Formula & System & Theory & Remark & Result \\
\hline
gaseous MoCl4(OEt) & name: tetrachloro(ethoxo)molybdenum & B2GP-PLYP-D3(BJ)//ωB97X-D3(BJ) & not checked against measurements & ionization energy without geometry relaxation 8.41 eV; vertical electron affinity EA_v 2.84 eV; AEA 3.40 eV; anion vertical electron detachment energy (VEDE) 3.63 eV \\
gaseous SiCl2(PMe3) & name: dichloro(trimethylphosphine)silicon & B2GP-PLYP-D3(BJ)//ωB97X-D3(BJ) & not checked against measurements & ionization energy without geometry relaxation 7.72 eV; IP_ad 6.98 eV; AEA 0.14 eV; anion vertical electron detachment energy (VEDE) 2.09 eV \\
gaseous BHF2 & name: difluoroborane & r2SCAN-D4//ωB97X-D3(BJ) & this method's mean absolute error is over its lab check's limit & ionization energy without geometry relaxation 13.74 eV \\
gaseous RuO2H2 & name: dihydridodioxoruthenium & B2GP-PLYP-D3(BJ)//ωB97X-D3(BJ) & not checked against measurements; the double hybrid and the other functionals disagree; spin-contaminated & ionization energy without geometry relaxation 12.17 eV \\
gaseous PF3 & name: phosphorus trifluoride & CCSD(T)//ωB97X-D3(BJ) & - & ionization energy without geometry relaxation 12.26 eV \\
gaseous HfEtCl2 & name: dichloro(ethyl)hafnium & B2GP-PLYP-D3(BJ)//ωB97X-D3(BJ) & not checked against measurements & ionization energy without geometry relaxation 7.53 eV; adiabatic IP (cation undergoes rearrangement) 6.68 eV; vertical electron affinity EA_v 1.03 eV; AEA 1.07 eV; anion vertical electron detachment energy (VEDE) 1.15 eV \\
gaseous BMe & name: methylboron & CCSD(T)//ωB97X-D3(BJ) & - & ionization energy without geometry relaxation 8.91 eV; IP_ad 8.87 eV \\
gaseous Zr(NMe2) & name: (dimethylamido)zirconium & CCSD(T)//ωB97X-D3(BJ) & not checked against measurements; a ground state's spin is unsure & ionization energy without geometry relaxation 5.94 eV; adiabatic IP (cation undergoes rearrangement) 5.88 eV; vertical electron affinity EA_v 0.28 eV; AEA 0.42 eV \\
gaseous WH & name: tungsten monohydride & ωB97M-V//ωB97X-D3(BJ) & not checked against measurements; includes a large, rough spin-orbit shift & ionization energy without geometry relaxation 7.93 eV; IP_ad 7.92 eV; vertical electron affinity EA_v 0.97 eV; AEA 0.99 eV; anion vertical electron detachment energy (VEDE) 1.00 eV \\
gaseous SnF2(NH2) & name: amidodifluorotin & PBE0-D3(BJ)//ωB97X-D3(BJ) & not checked against measurements & ionization energy without geometry relaxation 9.62 eV; vertical electron affinity EA_v 2.47 eV; AEA 3.08 eV; anion vertical electron detachment energy (VEDE) 3.63 eV \\
gaseous YF3 & name: yttrium trifluoride & PBE0-D3(BJ)//ωB97X-D3(BJ) & not checked against measurements & ionization energy without geometry relaxation 12.85 eV; vertical electron affinity EA_v 0.89 eV; AEA 1.06 eV; anion vertical electron detachment energy (VEDE) 1.31 eV \\
gaseous NbF5(C2H4) & name: (ethylene)pentafluoroniobium & ωB97M-V//ωB97X-D3(BJ) & not checked against measurements & ionization energy without geometry relaxation 11.71 eV; vertical electron affinity EA_v 1.12 eV; AEA 2.06 eV; anion vertical electron detachment energy (VEDE) 2.94 eV \\
gaseous PhCN & name: benzonitrile & r2SCAN-D4//ωB97X-D3(BJ) & this method's mean absolute error is over its lab check's limit & ionization energy without geometry relaxation 9.57 eV; AEA 0.30 eV \\
gaseous MoCl4(OiPr) & name: tetrachloro(isopropoxo)molybdenum & PBE0-D3(BJ)//ωB97X-D3(BJ) & not checked against measurements & ionization energy without geometry relaxation 8.67 eV; vertical electron affinity EA_v 2.93 eV; AEA 3.48 eV; anion vertical electron detachment energy (VEDE) 3.79 eV \\
gaseous RhCl2 & name: rhodium dichloride & B2GP-PLYP-D3(BJ)//ωB97X-D3(BJ) & not checked against measurements & ionization energy without geometry relaxation 9.89 eV; vertical electron affinity EA_v 3.34 eV; AEA 3.46 eV; anion vertical electron detachment energy (VEDE) 3.60 eV \\
gaseous TaH2Cl & name: chlorodihydridotantalum & B2GP-PLYP-D3(BJ)//ωB97X-D3(BJ) & not checked against measurements & ionization energy without geometry relaxation 7.98 eV; IP_ad 7.70 eV; vertical electron affinity EA_v 0.83 eV \\